Calculated properties

According to rev-vdW-DF2, the dissociation of adsorbed SiH4 into adsorbed SiH3 and H on O-covered, Si-terminated tetragonal MoSi2(112) (7.3 O nm⁻²) (simulation cell of 1.24 nm² in the surface plane) (remark: the layer has a lower arrangement that the search missed; the surface itself rearranges; counts from the reactant's rearranged layer; may include a further rebuilding of the surface) has a stretched Si-H bond length in the TS geometry (bond breaking) of 1.67 Å, a magnitude of the TS imaginary frequency with the slab atoms held fixed of 236 cm⁻¹, a Bader charge on the adsorbate in the transition state (net) of -0.20 e and a zero-point energy correction to the forward activation energy of -0.05 eV.
According to HSE06 on r²SCAN+rVV10 geometries, (Zn, Ti)-codoped w-AlN with Zn on 16.7% and Ti on 16.7% of cation sites ((0001) thin film under -2% biaxial strain, one quasirandom Al32Zn8Ti8N48 supercell) (remark: this method missed its lab check) has a theoretical band gap Eg (counting any defect levels) of 2.4 eV.